compound  space group  method  result  observed
Y3MgAlS7  P63  r²SCAN  hydrostatic pressure coefficient of the energy gap -4.7 meV/GPa; theoretical volumetric deformation potential of the energy gap 0.29 eV; theoretical logarithmic volume derivative of the minimum direct bandgap -0.17 eV; K 61.3 GPa  -
RbClO4  Pnma  r²SCAN  hydrostatic pressure coefficient of the energy gap 170 meV/GPa; theoretical volumetric deformation potential of the energy gap -3.14 eV; theoretical logarithmic volume derivative of the minimum direct bandgap -3.05 eV; K 18.5 GPa  bulk modulus = 17.1 GPa
2H-SrNiO3  -  r²SCAN+U  hydrostatic pressure coefficient of the energy gap 1.5 meV/GPa; theoretical volumetric deformation potential of the energy gap -0.16 eV; theoretical logarithmic volume derivative of the minimum direct bandgap 0.17 eV; K 105 GPa  -
C7H14N2O4  P-1  r²SCAN+rVV10  hydrostatic pressure coefficient of the energy gap 76.4 meV/GPa; theoretical volumetric deformation potential of the energy gap -1.14 eV; theoretical logarithmic volume derivative of the minimum direct bandgap -1.18 eV; K 14.9 GPa  -
Zn3Mn2Ta4O16  P1  r²SCAN+U  hydrostatic pressure coefficient of the energy gap -20.7 meV/GPa; theoretical volumetric deformation potential of the energy gap 2.47 eV; theoretical logarithmic volume derivative of the minimum direct bandgap 2.57 eV; logarithmic volume derivative of the magnetic moment 0.24; K 119 GPa  -
N2H9InP2O8  Fdd2  r²SCAN  hydrostatic pressure coefficient of the energy gap 122 meV/GPa; theoretical volumetric deformation potential of the energy gap -10.0 eV; theoretical logarithmic volume derivative of the minimum direct bandgap -10.0 eV; K 82.1 GPa  -
BaCo2(AsO4)2  R-3  r²SCAN+U  hydrostatic pressure coefficient of the energy gap 27.9 meV/GPa; theoretical volumetric deformation potential of the energy gap -1.52 eV; theoretical logarithmic volume derivative of the minimum direct bandgap -0.12 eV; logarithmic volume derivative of the magnetic moment 0.00; K 54.6 GPa  -
Ag3VO4  I-42m  r²SCAN  hydrostatic pressure coefficient of the energy gap -16.5 meV/GPa; theoretical volumetric deformation potential of the energy gap 1.40 eV; theoretical logarithmic volume derivative of the minimum direct bandgap 1.71 eV; K 84.9 GPa  -
Ag2MgSiTe4  I-42m  r²SCAN+rVV10  hydrostatic pressure coefficient of the energy gap 55.5 meV/GPa; theoretical volumetric deformation potential of the energy gap -2.57 eV; theoretical logarithmic volume derivative of the minimum direct bandgap -2.57 eV; K 46.3 GPa  -
β-MgMoO4  -  r²SCAN  hydrostatic pressure coefficient of the energy gap -10.2 meV/GPa; theoretical volumetric deformation potential of the energy gap 0.94 eV; theoretical logarithmic volume derivative of the minimum direct bandgap 0.62 eV; K 91.7 GPa  -
Y2AgCuO4  P-6m2  r²SCAN  hydrostatic pressure coefficient of the energy gap 28.9 meV/GPa; theoretical volumetric deformation potential of the energy gap -3.42 eV; theoretical logarithmic volume derivative of the minimum direct bandgap -4.15 eV; K 118 GPa  -
PdRuF6  R-3  r²SCAN  hydrostatic pressure coefficient of the energy gap -10.0 meV/GPa; theoretical volumetric deformation potential of the energy gap 0.36 eV; theoretical logarithmic volume derivative of the minimum direct bandgap 0.16 eV; logarithmic volume derivative of the magnetic moment 0.13; K 36.0 GPa  -
CaYAgTe3  Pnma  r²SCAN+rVV10  hydrostatic pressure coefficient of the energy gap -34.4 meV/GPa; theoretical volumetric deformation potential of the energy gap 1.39 eV; theoretical logarithmic volume derivative of the minimum direct bandgap 1.39 eV; K 40.5 GPa  -
CuGeTeO6  C2/c  r²SCAN  hydrostatic pressure coefficient of the energy gap -27.5 meV/GPa; theoretical volumetric deformation potential of the energy gap 3.16 eV; theoretical logarithmic volume derivative of the minimum direct bandgap 3.00 eV; logarithmic volume derivative of the magnetic moment -0.05; K 115 GPa  -
Ba2Ru3O10  C2/m  r²SCAN  hydrostatic pressure coefficient of the energy gap -26.9 meV/GPa; theoretical volumetric deformation potential of the energy gap 1.36 eV; theoretical logarithmic volume derivative of the minimum direct bandgap 1.21 eV; logarithmic volume derivative of the magnetic moment 2.21; K 50.4 GPa  -
hexagonal WO3  P6/mmm  r²SCAN  hydrostatic pressure coefficient of the energy gap 7.4 meV/GPa; theoretical volumetric deformation potential of the energy gap -1.43 eV; theoretical logarithmic volume derivative of the minimum direct bandgap -2.38 eV; K 193 GPa  WO3 (P21/c): bulk modulus = 27 GPa
Cu3RhF9  Cc  r²SCAN  hydrostatic pressure coefficient of the energy gap -29.1 meV/GPa; theoretical volumetric deformation potential of the energy gap 0.97 eV; theoretical logarithmic volume derivative of the minimum direct bandgap 1.13 eV; logarithmic volume derivative of the magnetic moment 0.08; K 33.4 GPa  -
AgZnF6  P-31c  r²SCAN  hydrostatic pressure coefficient of the energy gap -0.1 meV/GPa; theoretical volumetric deformation potential of the energy gap 0.00 eV; theoretical logarithmic volume derivative of the minimum direct bandgap 0.03 eV; logarithmic volume derivative of the magnetic moment -0.22; K 40.5 GPa  -
CaTiS3  Pnma  r²SCAN  hydrostatic pressure coefficient of the energy gap -10.8 meV/GPa; theoretical volumetric deformation potential of the energy gap 0.87 eV; theoretical logarithmic volume derivative of the minimum direct bandgap 0.87 eV; K 80.7 GPa  -
MgGaAlSe4  I-4  r²SCAN+rVV10  hydrostatic pressure coefficient of the energy gap 47.8 meV/GPa; theoretical volumetric deformation potential of the energy gap -1.92 eV; theoretical logarithmic volume derivative of the minimum direct bandgap -1.92 eV; K 40.1 GPa  -
Mg3HgSe4  Pmn21  r²SCAN+rVV10  hydrostatic pressure coefficient of the energy gap 66.0 meV/GPa; theoretical volumetric deformation potential of the energy gap -3.36 eV; theoretical logarithmic volume derivative of the minimum direct bandgap -3.36 eV; K 51.0 GPa  -
C30H22Br8Cd2N4O12  P-1  r²SCAN+rVV10  hydrostatic pressure coefficient of the energy gap -36.2 meV/GPa; theoretical volumetric deformation potential of the energy gap 0.62 eV; theoretical logarithmic volume derivative of the minimum direct bandgap 0.81 eV; K 17.0 GPa  -
CuMoTeO6  P2_12_12  r²SCAN+rVV10  hydrostatic pressure coefficient of the energy gap -8.3 meV/GPa; theoretical volumetric deformation potential of the energy gap 0.50 eV; theoretical logarithmic volume derivative of the minimum direct bandgap -0.04 eV; logarithmic volume derivative of the magnetic moment 0.02; K 60.1 GPa  -
CsAu2F7  C2/c  r²SCAN  hydrostatic pressure coefficient of the energy gap -55.2 meV/GPa; theoretical volumetric deformation potential of the energy gap 0.90 eV; theoretical logarithmic volume derivative of the minimum direct bandgap 0.78 eV; K 16.2 GPa  -